With HSE06, we obtain for Ag on Zn's site next to N on O's site in wurtzite ZnO [P63mc] (charge +2, spin 1, about Cs symmetry, nucleus: Zn with 3 O at 1.91 to 1.93 Å and 1 N at 2.05 Å, 2.05 Å from the atom with the most spin) a quadrupole coupling eQVzz/h of ⁶⁷Zn of 35.3 MHz, a field-gradient asymmetry η of 0.03, a net spin on the atom (in its Voronoi cell) of 0.048 electrons, a net s spin on the atom (in its PAW sphere) of 0.004 electrons, a net p spin on the atom (in its PAW sphere) of 0.022 electrons and a net d spin on the atom (in its PAW sphere) of 0.022 electrons.